| crystal | space group | system | functional | remark | site energy at 11.0 Å from the fault center toward the anion face, next to 1 C [eV] |
|---|---|---|---|---|---|
| silicon carbide (SiC) | F-43m | interstitial H atom at an intrinsic stacking fault (ISF) on (111), net charge +1, measured from its minimum-energy bulk position on whichever side of the polar fault is lower in energy | r2SCAN (VASP) | not checked against measurements; uncertain by about 0.01 eV from the potential step across the fault | 0.245 |